Within r²SCAN, SrGaSbO (space group #160) is found to have a crystal density of 5.16 g cm⁻³ and an E_coh per atom of 4.16 eV atom⁻¹.

CuGeAs (space group P213) was studied in GGA-PBE, where its crystal density equals 6.61 g cm⁻³, its formation energy with respect to competing phases equals 165 meV/atom, its E_coh per atom equals 3.27 eV atom⁻¹ and its density of states at the Fermi level equals 0.41 per eV per atom.

Within r2SCAN+rVV10, ZrOI2 (space group #71) is found to have a crystal density of 5.07 g cm⁻³, a formation energy with respect to competing phases of 170 meV/atom and an E_coh per atom of 4.85 eV atom⁻¹.

Within r²SCAN, Li2GeN2 (space group #122) is found to have a crystal density of 3.82 g cm⁻³ and an E_coh per atom of 3.89 eV atom⁻¹.

Pt3AuZn4 (space group #139) was studied in r²SCAN, where its crystal density equals 14.98 g cm⁻³, its E_coh per atom equals 3.82 eV atom⁻¹ and its density of states at the Fermi level equals 0.181 per eV per atom.

Within GGA-PBEsol, LuRh7 (space group #225) is found to have a crystal density of 12.97 g cm⁻³ and a density of states at the Fermi level of 0.92 per eV per atom.

La2BiTe (space group R-3m) was studied in r²SCAN, where its crystal density equals 7.16 g cm⁻³, its formation energy with respect to competing phases equals 1 meV/atom, its E_coh per atom equals 4.70 eV atom⁻¹ and its density of states at the Fermi level equals 0.48 per eV per atom.

Within r2SCAN+rVV10, RbC2H (space group #129) is found to have a crystal density of 2.17 g cm⁻³, a formation energy with respect to competing phases of 427 meV/atom and an E_coh per atom of 4.37 eV atom⁻¹.

Within optB86b-vdW, YAlSi (space group #63) is found to have a crystal density of 4.08 g cm⁻³ and a density of states at the Fermi level of 0.30 per eV per atom.

NaBF4 (space group I41/a) was studied in r²SCAN, where its crystal density equals 2.84 g cm⁻³, its formation energy with respect to competing phases equals 17 meV/atom and its E_coh per atom equals 4.96 eV atom⁻¹. Measurements on NaBF4 (ferruccite, Cmcm) find a density of 2.496 g/cm³.

Within r²SCAN, Y2RuPd (space group #225) is found to have a crystal density of 7.86 g cm⁻³, a formation energy with respect to competing phases of 42 meV/atom, an E_coh per atom of 5.28 eV atom⁻¹ and a density of states at the Fermi level of 0.40 per eV per atom.

Within r²SCAN, SrUON2 (space group #123) is found to have a crystal density of 7.89 g cm⁻³, a formation energy with respect to competing phases of 48 meV/atom and an E_coh per atom of 6.01 eV atom⁻¹.

Within r²SCAN, Hg2AuSbF6 (space group #146) is found to have a crystal density of 8.81 g cm⁻³, a formation energy with respect to competing phases of 49 meV/atom, an E_coh per atom of 2.99 eV atom⁻¹ and a density of states at the Fermi level of 0.07 per eV per atom.

Within vdW-DF-cx, RbBi (space group #51) is found to have a crystal density of 6.51 g cm⁻³, a formation energy with respect to competing phases of 32 meV/atom and a density of states at the Fermi level of 0.22 per eV per atom.

Tl2PbSe2 (space group R-3m) was studied in r2SCAN+rVV10, where its crystal density equals 8.44 g cm⁻³, its formation energy with respect to competing phases equals 3 meV/atom and its E_coh per atom equals 3.16 eV atom⁻¹.

RbAt (space group #225) was studied in r2SCAN+rVV10, where its crystal density equals 4.71 g cm⁻³ and its formation energy with respect to competing phases equals -254 meV/atom.

Within r2SCAN+rVV10, Ca2AgPI2 (space group #194) is found to have a crystal density of 4.39 g cm⁻³ and an E_coh per atom of 3.68 eV atom⁻¹.

AlNbO4 (space group #13) was studied in r²SCAN, where its crystal density equals 5.07 g cm⁻³, its formation energy with respect to competing phases equals 15 meV/atom and its E_coh per atom equals 6.64 eV atom⁻¹.

Within r²SCAN, C15 NaPt2 (space group #227) is found to have a crystal density of 12.98 g cm⁻³, a formation energy with respect to competing phases of -195 meV/atom, an E_coh per atom of 4.58 eV atom⁻¹ and a density of states at the Fermi level of 0.35 per eV per atom.

Nb2CO7 (space group Amm2) was studied in r²SCAN, where its crystal density equals 3.71 g cm⁻³, its formation energy with respect to competing phases equals 97 meV/atom and its E_coh per atom equals 6.37 eV atom⁻¹.

Within r²SCAN, Nb2BAs (space group #194) is found to have a crystal density of 7.57 g cm⁻³, a formation energy with respect to competing phases of 22 meV/atom, an E_coh per atom of 6.28 eV atom⁻¹ and a density of states at the Fermi level of 0.29 per eV per atom.

ZnAl2GeN4 (space group #121) was studied in r2SCAN+rVV10, where its crystal density equals 4.77 g cm⁻³, its formation energy with respect to competing phases equals 11 meV/atom and its E_coh per atom equals 5.08 eV atom⁻¹.

Within r²SCAN, CaGe2As2 (space group #166) is found to have a crystal density of 4.94 g cm⁻³, a formation energy with respect to competing phases of 107 meV/atom, an E_coh per atom of 3.59 eV atom⁻¹ and a density of states at the Fermi level of 0.03 per eV per atom.

Cd3BeTe4 (space group P-43m) was studied in r²SCAN, where its crystal density equals 5.61 g cm⁻³, its formation energy with respect to competing phases equals 32 meV/atom and its E_coh per atom equals 2.52 eV atom⁻¹.

Within r2SCAN+rVV10, Ba2GeI6 (space group #147) is found to have a crystal density of 5.26 g cm⁻³, a formation energy with respect to competing phases of 44 meV/atom and an E_coh per atom of 3.37 eV atom⁻¹.

Within r²SCAN, NiBi6Br (space group #8) is found to have a crystal density of 8.83 g cm⁻³, a formation energy with respect to competing phases of 42 meV/atom, an E_coh per atom of 2.56 eV atom⁻¹ and a density of states at the Fermi level of 0.27 per eV per atom.

Cs2(NO3)Cl (space group #8) was studied in r²SCAN, where its crystal density equals 3.61 g cm⁻³, its formation energy with respect to competing phases equals 24 meV/atom and its E_coh per atom equals 3.67 eV atom⁻¹.

Within r²SCAN, Cd2PI (space group #112) is found to have a crystal density of 4.96 g cm⁻³, a formation energy with respect to competing phases of 18 meV/atom and an E_coh per atom of 2.08 eV atom⁻¹.

Within r2SCAN+rVV10, LiY3Ir2I2 (space group #166) is found to have a crystal density of 7.31 g cm⁻³, a formation energy with respect to competing phases of 86 meV/atom and an E_coh per atom of 5.11 eV atom⁻¹.

Within r²SCAN, ZrTiCH (space group #156) is found to have a crystal density of 5.33 g cm⁻³, a formation energy with respect to competing phases of 76 meV/atom, an E_coh per atom of 5.85 eV atom⁻¹ and a density of states at the Fermi level of 0.51 per eV per atom.

K3V(O2)4 (space group #121) was studied in r²SCAN, where its crystal density equals 2.88 g cm⁻³, its formation energy with respect to competing phases equals 159 meV/atom and its E_coh per atom equals 3.93 eV atom⁻¹.

KNaLuF5 (space group #2) was studied in r2SCAN+rVV10, where its crystal density equals 4.72 g cm⁻³, its formation energy with respect to competing phases equals 48 meV/atom and its E_coh per atom equals 5.10 eV atom⁻¹.